When loss of AsH3⁺ from gaseous InCl(AsH3)⁺ to leave neutral InCl is calculated with ωB97M-V//ωB97X-D3(BJ) (remark: not checked against measurements), the ΔE_diss(0 K) is 1.49 eV.

When the gas-phase dissociation TiH3(SH)⁺ (rearranged) → TiH2(SH)⁺ (rearranged) + H is calculated with ωB97M-V//ωB97X-D3(BJ) (remark: not checked against measurements; unsure, as CCSD(T) disagrees), the ΔE_diss(0 K) is 1.86 eV.

When the reaction WO2I2⁺(g) → WOI2⁺(g) + O(g) is calculated with ωB97M-V//ωB97X-D3(BJ) (remark: not checked against measurements), the ΔE_diss(0 K) is 5.01 eV.

We ran ωB97M-V//ωB97X-D3(BJ) on the gas-phase dissociation RuCpH(CO)⁺ → RuH(CO) + Cp⁺ (remark: not checked against measurements) and found that its ΔE_diss(0 K) is 4.83 eV.

When the gas-phase dissociation SeMe(NHMe)⁺ → SeMe + NHMe⁺ (rearranged) is calculated with ωB97M-V//ωB97X-D3(BJ) (remark: not checked against measurements), the ΔE_diss(0 K) is 0.60 eV.

We ran ωB97M-V//ωB97X-D3(BJ) on the gas-phase dissociation Zr(SiMe3)Cl3⁺ → ZrCl3⁺ + SiMe3 (remark: not checked against measurements) and found that its ΔE_diss(0 K) is 2.42 eV.

When the gas-phase dissociation Hf(CH2SiMe3)Cl3⁻ → HfCl3 + CH2SiMe3⁻ is calculated with ωB97M-V//ωB97X-D3(BJ) (remark: not checked against measurements), the ΔE_diss(0 K) is 3.56 eV.

We ran ωB97M-V//ωB97X-D3(BJ) on bond cleavage in gaseous CoO2⁻ yielding CoO⁻ and a neutral O atom (remark: not checked against measurements; a ground state's spin is unsure) and found that its ΔE_diss(0 K) is 5.00 eV.